According to harmonic transition-state theory on r2SCAN+rVV10//rev-vdW-DF2, Si(CH3)3(OC(CH3)(CHC(CH3)(O)))* → acac* + Si(CH3)3* on Mo(110) (acac: acetylacetonate) (remark: the same calculation in rev-vdW-DF2 missed its lab check on barriers; it probably has a faster way to split) has a lg(k_fwd/s⁻¹) at 200 °C of 4.8, a lg(k_fwd/s⁻¹) at 300 °C of 6.1, a lg(k_fwd/s⁻¹) at 400 °C of 6.9, a 300 °C reverse rate constant per site at unit coverages, log10(k/s⁻¹) of -0.4 and a log10 γ at 300 °C, γ = reaction probability per gas-surface collision of 0.0.
At the RPBE ΔSCF on r2SCAN+rVV10 geometries level, a Si atom (bonded to 4 O) of intact adsorbed Si(OEt)4 on clean Rh(111) surface (adsorbed at a surface density of 1.01 × 10¹⁴ per cm²) (remark: not checked against measurements; the hole is probably overscreened in this small cell) shows a core-level Si 2p3/2 binding-energy shift (relative to Si bonded to 4 O in gaseous Si(OEt)4, after adding the adsorbate-free surface's work function) of 0.72 eV.
According to PBEsol (partly with r2SCAN force constants) + T-matrix and Boltzmann transport, substitutional P on the Mg site in magnesium monoxide (space group Fm-3m, cubic) (+1 charge state, excluding phonon scattering by free carriers) (remark: the same calculation in r2SCAN missed its lab check on dopants that give free carriers; the defect's scattering is probably a little low) has a κ_ph (T = 300 K, n_def = 1 × 10¹⁷ cm⁻³) of 54.2 W/(m K), a phononic thermal conductivity at 300 K with 1 × 10¹⁸ defects per cubic centimeter of 54.0 W/(m K), a lattice thermal conductivity at 300 K for a defect concentration of 1 × 10¹⁹ cm⁻³ of 52.2 W/(m K), a 300 K lattice thermal conductivity at a defect density of 1E20 cm-3 of 41.0 W/(m K) and a lattice thermal conductivity at 300 K for a defect concentration of 1 × 10²¹ cm⁻³ of 21.9 W/(m K).
According to r2SCAN-D4//ωB97X-D3(BJ), the gas-phase dissociative electron attachment e⁻ + OsOF2 → OsOF + F⁻ (remark: not checked against measurements) has a thermodynamic threshold (T = 0 K) of 1.89 eV.